Task: estimate the r²SCAN+rVV10 result for Cu2HgCl4 (space group I-42m).
Answer: theoretical density 4.86 g/cm³, energy above the lowest-energy combination of other phases 73 meV atom⁻¹ and cohesive energy Ec 2.71 eV atom⁻¹

Q: What does GGA-PBE give for MoNi8 (space group P-31m)?
A: The theoretical density is 9.21 g/cm³, the cohesive energy Ec is 4.96 eV atom⁻¹ and the total DOS at the Fermi energy is 1.24 per eV per atom.

Task: estimate the r2SCAN meta-GGA result for NaCo₂S₂ (space group I4/mmm).
Answer: theoretical density 4.04 g/cm³, energy above the lowest-energy combination of other phases 60 meV atom⁻¹, cohesive energy Ec 3.93 eV atom⁻¹ and total DOS at the Fermi energy 0.34 per eV per atom

Task: estimate the GGA-PBE result for LaRhBi (space group Pnma).
Answer: theoretical density 9.98 g/cm³, energy above the lowest-energy combination of other phases 21 meV atom⁻¹, cohesive energy Ec 4.92 eV atom⁻¹ and total DOS at the Fermi energy 1.02 per eV per atom

In experiments on K3NaFeCl6 (rinneite, R-3c), the density is 2.35 g/cm³ (specific gravity).
Task: estimate the r²SCAN+U+rVV10 result for K₃NaFeCl₆ (space group C2).
Answer: theoretical density 1.80 g/cm³ and energy above the lowest-energy combination of other phases 174 meV atom⁻¹

Task: estimate the GGA-PBEsol result for BaPa₂O₆ (space group P4/mmm).
Answer: theoretical density 7.18 g/cm³

Q: What does r2SCAN meta-GGA give for MgZr₂Co₂Si₃ (space group Cmcm)?
A: The theoretical density is 5.54 g/cm³, the energy above the lowest-energy combination of other phases is 49 meV atom⁻¹, the cohesive energy Ec is 5.23 eV atom⁻¹ and the total DOS at the Fermi energy is 0.29 per eV per atom.

Q: What does r²SCAN+rVV10 give for Sr₃Co₂O₅Cl₂ (space group I4/mmm)?
A: The theoretical density is 4.91 g/cm³ and the cohesive energy Ec is 5.08 eV atom⁻¹.

Task: estimate the r2SCAN meta-GGA result for LiBaBr₂Cl (space group Cmcm).
Answer: theoretical density 4.03 g/cm³, energy above the lowest-energy combination of other phases 48 meV atom⁻¹ and cohesive energy Ec 3.83 eV atom⁻¹

Task: estimate the r2SCAN meta-GGA result for Ta₅WSe₃ (space group Pmmn).
Answer: theoretical density 12.64 g/cm³, energy above the lowest-energy combination of other phases 70 meV atom⁻¹, cohesive energy Ec 6.62 eV atom⁻¹ and total DOS at the Fermi energy 0.75 per eV per atom

Task: estimate the GGA-PBE result for LiGdS₂ (space group R3̄m).
Answer: theoretical density 4.52 g/cm³, energy above the lowest-energy combination of other phases -30 meV atom⁻¹ and cohesive energy Ec 4.70 eV atom⁻¹

Task: estimate the GGA-PBE result for LiMn3Fe3P4 (space group P-6m2).
Answer: theoretical density 5.93 g/cm³, energy above the lowest-energy combination of other phases 10 meV atom⁻¹, cohesive energy Ec 4.41 eV atom⁻¹ and total DOS at the Fermi energy 0.65 per eV per atom